Computed values

| Compound | Space group | Case | Theory | Remark | Result |
|---|---|---|---|---|---|
| CsSrSbBr6 | P312 | neutral Br vacancy, 27-atom cell | PBEsol | - | net spin magnetization integrated over the cell 0.999 μB; largest local spin magnetic moment μ<sub>spin</sub> 0.321 μB |
| FeLiO<sub>3</sub> | P1, #1 | neutral Va<sub>Li</sub> center (site 2 of 2), supercell size: 30 atoms | r²SCAN+rVV10 | not the ground state | net spin magnetization integrated over the cell 17 μB; largest local spin magnetic moment μ<sub>spin</sub> 2.340 μB |
| HfSSe<sub>3</sub>Zr | P2/m, #10 | Cl<sub>Se</sub> center (site 2 of 3), 1 of 12 replaced | DD-r²SCANH | doubtful | net spin magnetization integrated over the cell 0.250 μB; largest local spin magnetic moment μ<sub>spin</sub> 0.064 μB |
| H<sub>6</sub>NO<sub>4</sub>P | I-42d, #122 | Ge<sub>P</sub> center, 1 of 4 replaced | mBEEF | - | net spin magnetization integrated over the cell 1 μB |
| rhombohedral Al<sub>4</sub>C<sub>3</sub> | - | Na<sub>Al</sub> center (1-fold site), doped with 2.78% sodium | r²SCAN+D3(BJ) | doubtful: the moment doesn't fit the electron count, so bands are partly filled on this k-mesh | net spin magnetization integrated over the cell 1.778 μB; largest local spin magnetic moment μ<sub>spin</sub> 0.464 μB |
| ordered AlAs<sub>0.4</sub>Sb<sub>0.6</sub> | Cm, #8 | Sn<sub>Sb</sub> center (site 2 of 2), 1 of 9 replaced | r²SCAN+rVV10 | doubtful | net spin magnetization integrated over the cell 0.000 μB; largest local spin magnetic moment μ<sub>spin</sub> 0.000 μB |
| Cd<sub>5</sub>MgSTe<sub>5</sub> | P3m1, #156 | neutral Va<sub>Cd</sub> center (site 2 of 5), supercell size: 36 atoms | r²SCAN | doubtful | net spin magnetization integrated over the cell 0.222 μB; largest local spin magnetic moment μ<sub>spin</sub> 0.047 μB |
| α-quartz GeO2 | P3121 | Bi substituting for Ge, 1 in 9 | r²SCAN+D3(BJ) | - | net spin magnetization integrated over the cell 1 μB; largest local spin magnetic moment μ<sub>spin</sub> 0.263 μB |
| TiSi2-type Al<sub>2</sub>Ru | - | Mn<sub>Ru</sub> center, doped with 25% manganese | r²SCAN | - | net spin magnetization integrated over the cell 0.975 μB; largest local spin magnetic moment μ<sub>spin</sub> 2.086 μB |
| Se<sub>8</sub>Sn<sub>3</sub>Zr | P-1, #2 | Cr<sub>Sn</sub> center (site 1 of 2), 1 of 6 replaced | revM06 | doubtful: the moment doesn't fit the electron count, so bands are partly filled on this k-mesh | net spin magnetization integrated over the cell 3 μB; largest local spin magnetic moment μ<sub>spin</sub> 3.344 μB |
| ordered CdSe<sub>0.375</sub>Te<sub>0.625</sub> | Cm, #8 | neutral Va<sub>Cd</sub> center (site 4 of 5), supercell size: 32 atoms | PBEsol+D3 | doubtful: the moment doesn't fit the electron count, so bands are partly filled on this k-mesh | net spin magnetization integrated over the cell 0.744 μB; largest local spin magnetic moment μ<sub>spin</sub> 0.294 μB |
| Cd5ZnS5Se | Cm | As substituting for S (site 1 of 5), 6.67% As | r²SCAN | - | net spin magnetization integrated over the cell 1 μB; largest local spin magnetic moment μ<sub>spin</sub> 0.270 μB |
| CuGaO<sub>3</sub>SSr<sub>2</sub> | P4/nmm, #129 | Sn<sub>Ga</sub> center, doped with 25% tin | r²SCAN | doubtful | net spin magnetization integrated over the cell 0.250 μB; largest local spin magnetic moment μ<sub>spin</sub> 0.035 μB |
| Al<sub>2</sub>P<sub>2</sub>Sr | P6<sub>3</sub>/mmc, #194 | neutral Al<sub>P</sub> center, supercell size: 40 atoms | LDA | doubtful: the moment doesn't fit the electron count, so bands are partly filled on this k-mesh | net spin magnetization integrated over the cell 1.054 μB; largest local spin magnetic moment μ<sub>spin</sub> 0.079 μB |
| GaAl6P6As | R3m | neutral Al vacancy (site 3 of 6), 42-atom cell | MS1 | - | net spin magnetization integrated over the cell 3 μB; largest local spin magnetic moment μ<sub>spin</sub> 0.312 μB |
| ScCr2AlS6 | R3 | neutral Al-on-Cr antisite (site 2 of 2), 30-atom cell | rSCAN | - | net spin magnetization integrated over the cell 15 μB; largest local spin magnetic moment μ<sub>spin</sub> 3.030 μB |